formula	space group	experiment	method	result
Ti2MoN3	P-3m1	-	SevenNet-0 (machine-learned potential)	shear modulus (Hill average) 90.96 GPa; Young's modulus (Hill average) 247.2 GPa; elastic constant C11 406.9 GPa; elastic constant C12 211.0 GPa; elastic constant C13 249.6 GPa; elastic constant C33 390.2 GPa
ordered GaP0.8As0.2	R3m	-	MACE-MPA-0+D3(BJ) (machine-learned potential)	shear modulus (Hill average) 40.40 GPa; Young's modulus (Hill average) 104.3 GPa; elastic constant C11 144.9 GPa; elastic constant C12 56.68 GPa; elastic constant C13 47.86 GPa; elastic constant C33 152.2 GPa
RbZrBr3	P63/mmc	-	PET-OMat-S (machine-learned potential)	shear modulus (Hill average) 7.18 GPa; Young's modulus (Hill average) 18.87 GPa; elastic constant C11 22.16 GPa; elastic constant C12 10.67 GPa; elastic constant C13 8.22 GPa; elastic constant C33 66.56 GPa
TiSi3C4	P3m1	-	PET-OMat-S (machine-learned potential)	shear modulus (Hill average) 112.5 GPa; Young's modulus (Hill average) 281.7 GPa; elastic constant C11 393.4 GPa; elastic constant C12 101.6 GPa; elastic constant C13 77.32 GPa; elastic constant C33 404.3 GPa
Li2ZrN2	P-3m1	-	MACE-MPA-0 (machine-learned potential)	shear modulus (Hill average) 109.3 GPa; Young's modulus (Hill average) 262.1 GPa; elastic constant C11 330.9 GPa; elastic constant C12 76.50 GPa; elastic constant C13 66.18 GPa; elastic constant C33 240.1 GPa
Zn4SSeTe2	P3m1	-	Stillinger-Weber (force field)	shear modulus (Hill average) 34.13 GPa; Young's modulus (Hill average) 90.40 GPa; elastic constant C11 153.0 GPa; elastic constant C12 75.23 GPa; elastic constant C13 53.08 GPa; elastic constant C33 117.1 GPa
Hf2GeSiO8	I-4	-	MACE-MPA-0 (machine-learned potential)	shear modulus (Hill average) 96.57 GPa; Young's modulus (Hill average) 253.2 GPa; elastic constant C11 411.2 GPa; elastic constant C12 168.0 GPa; elastic constant C13 140.4 GPa; elastic constant C33 312.8 GPa
ordered PbS0.5Se0.5	C2/m	-	r²SCAN	shear modulus (Hill average) 30.44 GPa; Young's modulus (Hill average) 76.97 GPa; Poisson's ratio (Hill average) 0.264; longitudinal speed of sound in a polycrystal 3.496 km/s; transverse speed of sound in a polycrystal 1.978 km/s
HfTa3Si4	Pmm2	-	PET-OMat-S (machine-learned potential)	shear modulus (Hill average) 56.54 GPa; Young's modulus (Hill average) 151.6 GPa
silicon (Si)	C2/m	Si (Fd-3m): shear modulus 65.97 GPa (298 K, quasi-isotropic), Young's modulus 170 GPa (single crystal, LSI chip), Vickers hardness 1100 kgf/mm², longitudinal speed of sound 9050 m/s (average value), transverse speed of sound 5.4 km/s; Si (amorphous): Poisson's ratio 0.22 (298 K)	PET-OMat-S (machine-learned potential)	shear modulus (Hill average) 51.75 GPa; Young's modulus (Hill average) 127.5 GPa; Poisson's ratio (Hill average) 0.232; Vickers hardness (empirical estimate) 7.814 GPa; longitudinal speed of sound in a polycrystal 8.216 km/s; transverse speed of sound in a polycrystal 4.854 km/s
Ti2RuCu	P4mm	-	PET-OMat-S (machine-learned potential)	shear modulus (Hill average) 60.90 GPa; Young's modulus (Hill average) 161.2 GPa; elastic constant C11 203.7 GPa; elastic constant C12 135.5 GPa; elastic constant C13 119.6 GPa; elastic constant C33 209.4 GPa
ordered Sn0.2Ge0.7Si0.1	R3m	-	GGA-PBE	shear modulus (Hill average) 36.25 GPa; Young's modulus (Hill average) 88.74 GPa; elastic constant C11 104.8 GPa; elastic constant C12 30.42 GPa; elastic constant C13 24.29 GPa; elastic constant C33 114.4 GPa